Computed values

| crystal | case | theory | shortest adsorbate–surface O–Mo distance (O of the adsorbate, Mo of the surface) [Å] | shortest Mo_mol···Mo_surf contact [Å] | z-position of the precursor Mo relative to the top heavy atom of the undisturbed layer [Å] | total Bader charge of the adsorbed molecule [e] |
|---|---|---|---|---|---|---|
| clean molybdenum (110) surface | bis(acetylacetonato)dioxomolybdenum adsorbed on a full inhibitor layer of (dimethylamino)trimethylsilane (bound by SiMe3(NMe2) → SiC5H14N* + ½ H2; 2.0 per nm²), less one molecule per cell,, cell footprint 1.54 nm² | r2SCAN+rVV10 | 1.88 | 2.73 | -2.4 | -2.50 |